Sr2CrN3(001) surface (P-1), 12.1 Å thin film | r²SCAN+rVV10 | surface energy γ: 1.12 J/m2